- MnZn (space group Pm-3m, no. 221), (110)-oriented surface, t_film = 10.4 Å: DFT-LDA total magnetic moment per atom 1.5 Bohr magnetons per atom
- C2/c clinoferrosilite (ferrous metasilicate), (001)-oriented surface, t_film = 5.0 Å: PBE0 total magnetic moment per atom 0.8 Bohr magnetons per atom
- NbMoCo₄ (space group F-43m, no. 216): DFT (PBEsol) (remark: doubtful: differences from other cells or methods may come from unequal k-meshes, smearings or other settings) total magnetic moment per atom 0.3 Bohr magnetons per atom
- CoF₃ (cobalt trifluoride) (space group R-3c, no. 167): PBE+U (remark: not the ground state) total magnetic moment per atom 1.0 Bohr magnetons per atom
- Co₂Ni₂Cu (space group R-3m, no. 166), (10-11)-oriented surface, t_film = 4.2 Å: r2SCAN+rVV10 total magnetic moment per atom 1.1 Bohr magnetons per atom
- FeCoNi₂ (space group Pmmm, no. 47), (110)-oriented surface, t_film = 8.0 Å: PW91 total magnetic moment per atom 1.4 Bohr magnetons per atom
- Co₂B (dicobalt boride) (space group I4/mcm, no. 140), (101)-oriented surface, t_film = 8.1 Å: DFT (PBE) total magnetic moment per atom 0.7 Bohr magnetons per atom
- CoPt₂Ni (space group Pmmm, no. 47), (110)-oriented surface, t_film = 8.7 Å: DFT (PBEsol) total magnetic moment per atom 0.9 Bohr magnetons per atom